* Ge10SnSi3C2 (Cm): DFT-PBEsol density of states within about 0.4 eV of the Fermi level 0.158 states/eV per atom, energy of mixing from Ge5Si2C and Ge5Sn2C in the Cmm2 structure 14.03 meV/atom
* Mo2VSnS8 (P3m1): DFT (LDA) density of states within about 0.4 eV of the Fermi level 0.244 states/eV per atom, spin polarisation near the Fermi level -10.09 %, largest spin moment on one atom 0.550 μB